r²SCAN+SOC predicts that Sb replacing Ge (4-fold site) in PtCa2Ge2 [C2/m] (1 in 12) (remark: doubtful: it includes the strain energy of another functional's geometry) has a substitution energy E_sub of -0.21 eV.
r²SCAN+rVV10 gives Ti substituting for Mn in Cu2InMnSe4 [I-42m] (1 in 4) (remark: doubtful: it includes the strain energy of another functional's geometry) a substitution energy E_sub of -1.03 eV.
BEEF-vdW predicts that Sb replacing Ni in HNiOCl [Cm] (1 in 9) (remark: doubtful: it includes the strain energy of another functional's geometry) has a substitution energy E_sub of 0.33 eV.
r2SCAN gives Zn replacing Cu in Cu2O3 (copper(III) oxide) [Fdd2] (1 in 12) a substitution energy E_sub of -0.82 eV.